Simulation summary

With DFT-PBE, we obtain for a two-dimensional structure of Bi2Te2S (biaxial strain ε∥ = +1%) a hole mass (harmonic mean over directions) of 0.377 m_e, an energy relative to the unstrained cell of 1.276 meV/atom and a mean in-plane stress, positive in tension of 0.803 N/m.

With DFT-PBE, we obtain for trigonal Pb2SnHf3O9 (P-3m1) a hole mass (harmonic mean over directions) of 0.485 m_e.

Calculations on rhombohedral Cs2Tl2I3Cl3 (R3m) ((0001)-plane biaxial strain: -0.5%) with DFT (LDA) yield a hole mass (harmonic mean over directions) of 0.648 m_e.

With DFT-r2SCAN, we obtain for rhombohedral bismuth iron oxide ((0001)-plane biaxial strain: +2.25%) a hole mass (harmonic mean over directions) of 1.455 m_e, a largest spin moment on one atom of 3.965 μB and a mean in-plane stress, positive in tension of 6.631 GPa. When unstrained BiFeO3 (R3c) is measured, the ordered moment is 3.75 μB (for Fe).

Calculations on HfGe2SiO8 (Pmmm) (on the lattice of HfSn2SiO8) with DFT-r2SCAN yield a hole mass (harmonic mean over directions) of 1.949 m_e.

Calculations on rhombohedral calcium carbodiimide (R-3m) with GLLB-SC yield a hole mass (harmonic mean over directions) of 1.137 m_e.

Calculations on orthorhombic Cu3TaAs2I2 (Cmm2) ((010)-plane biaxial strain: +0.75%) with DFT-PBE yield a hole mass (harmonic mean over directions) of 0.429 m_e.

With DFT-r2SCAN, we obtain for monoclinic hafnium zirconate (Pc) ((001)-plane biaxial strain: -1.5%) a hole mass (harmonic mean over directions) of 2.021 m_e, an energy relative to the unstrained cell of 8.053 meV/atom and a mean in-plane stress, positive in tension of -7.531 GPa.